First-principles data

| compound | case | functional | remark | result |
|---|---|---|---|---|
| amorphous InGaZnO4 (cooled at 3 K/ps) | Ga atom (bonded to 4 O; 3.60 Å from the defect) at interstitial H (charge -1; as a hydroxyl; nearest metals Ga at 2.3 Å, Zn at 2.5 Å, Zn at 2.6 Å, In at 3.0 Å and Zn at 3.1 Å) | HSE06 on r2SCAN geometries | such values missed their lab check; a learned potential made the glass; it may ionize in a larger cell; metals trap two of the electrons, and in HSE06 such forms are almost never as stable as charge +1 | ⁷¹Ga C_Q 21.1 MHz |
| amorphous Ga2O3 | Ga atom (bonded to 4 O; 3.03 Å from the defect) at an O vacancy (charge +2; the missing O was bonded to 3 Ga; nearest metals Ga at 1.7 Å, Ga at 2.0 Å, Ga at 2.0 Å, Ga at 3.0 Å and Ga at 3.5 Å) | HSE06 on r2SCAN geometries | such values missed their lab check; a learned potential made the glass; includes a lasting rearrangement of the glass | ⁷¹Ga C_Q 20.7 MHz |
| amorphous InGaZnO_x (In/Ga/Zn molar ratio 2/2/1) | Ga atom (bonded to 5 O at 1.88 to 2.09 Å), defect-free, melt-quenched sample 1 | r2SCAN | such values missed their lab check; a learned potential made the glass | ⁷¹Ga C_Q -6.5 MHz; quadrupole asymmetry parameter η 0.42 |
| amorphous InGaZnO_x (In/Ga/Zn molar ratio 5/1/6) | Ga atom (bonded to 4 O at 1.82 to 1.88 Å), defect-free, melt-quenched sample 4 | r2SCAN with semicore states | such values missed their lab check; a learned potential made the glass | ⁷¹Ga C_Q 28.2 MHz |
| amorphous InGaZnO_x (In/Ga/Zn molar ratio 1/1/2) | Ga atom (bonded to 5 O; 3.01 Å from the defect) at interstitial H (charge -1; as H on metal; nearest metals Zn at 1.8 Å, In at 1.9 Å, Zn at 2.9 Å, Ga at 3.0 Å and Zn at 3.2 Å) | HSE06 on r2SCAN geometries | such values missed their lab check; a learned potential made the glass; usually not the lowest form at this charge | ⁷¹Ga C_Q 25.2 MHz |
| amorphous In-Ga-Zn oxide (In:Ga:Zn = 2:1:1) | Ga atom (bonded to 5 O; 2.73 Å from the defect) at interstitial H (charge +1; as a hydroxyl; nearest metals Zn at 2.5 Å, Ga at 2.5 Å, In at 2.6 Å, Ga at 2.7 Å and In at 2.8 Å) | HSE06 on r2SCAN geometries | such values missed their lab check; a learned potential made the glass | ⁷¹Ga C_Q 18.9 MHz |
| amorphous In-Ga-Zn oxide (In:Ga:Zn = 1:2:1) | Ga atom (bonded to 5 O; to 6 O without the defect; 3.99 Å from the defect) at an O vacancy holding one H (charge +1; as H on metal; the missing O was bonded to 3 Ga; nearest metals Ga at 1.9 Å, Ga at 2.3 Å, Ga at 2.3 Å, Zn at 2.5 Å and Ga at 3.4 Å) | r2SCAN | such values missed their lab check; a learned potential made the glass | ⁷¹Ga C_Q 21.3 MHz; quadrupole asymmetry parameter η 0.66 |